Simulation summary

amorphous InGaZnO4 (cooled at 270 K/ps), Ga atom (neighbours O at 1.83, 1.83 and 1.84 Å; H at 1.64 Å; nearest metal Zn at 2.93 Å; 1.64 Å from the defect) at an O vacancy holding one H (charge +1; as H on metal; the missing O was bonded to 1 Ga and 3 Zn; nearest metals Ga at 1.8 Å, Zn at 2.1 Å, Zn at 2.3 Å, Zn at 2.8 Å and Zn at 2.9 Å) by r²SCAN (remark: such values missed their lab check; a learned potential made the glass; the sign means little, as η is near 1) => C_Q (e²qQ/h) of ⁷¹Ga 10.5 MHz, asymmetry parameter η of the electric field gradient tensor 0.88
amorphous In-Ga-Zn-O (In:Ga:Zn = 2:2:1), Ga atom (bonded to 4 O at 1.80 to 1.86 Å) (the higher in coupling of 2 such), pristine structure from quench run 2 by r²SCAN (remark: such values missed their lab check; a learned potential made the glass) => C_Q (e²qQ/h) of ⁷¹Ga 19.9 MHz, asymmetry parameter η of the electric field gradient tensor 0.39
amorphous In-Ga-Zn-O (In:Ga:Zn = 2:1:1), Ga atom (bonded to 4 O; 2.81 Å from the defect) at an O vacancy (charge 0; the missing O was bonded to 1 In and 2 Ga; nearest metals In at 1.5 Å, Ga at 1.7 Å, Ga at 2.8 Å, Zn at 3.2 Å and Zn at 3.3 Å) by LAK on r²SCAN geometries (remark: such values missed their lab check; a learned potential made the glass; the sign means little, as η is near 1) => C_Q (e²qQ/h) of ⁷¹Ga -13.8 MHz
a-Ga2O3, Ga atom (bonded to 4 O and 1 H; to 4 O without the defect; 1.85 Å from the defect) at interstitial H (charge -1; as H on metal; nearest metals Ga at 1.6 Å, Ga at 1.9 Å, Ga at 2.8 Å, Ga at 2.9 Å and Ga at 2.9 Å) by LAK on r²SCAN geometries (remark: such values missed their lab check; a learned potential made the glass; usually not the lowest form at this charge; the sign means little, as η is near 1) => C_Q (e²qQ/h) of ⁷¹Ga 10.0 MHz